Calculated properties

Compound; Space group; Case; Functional; Calculated band gap [eV]
intermetallic FeNi4(100) slab; C2/m; 3.6 Å thick; GGA-PBE; 0.00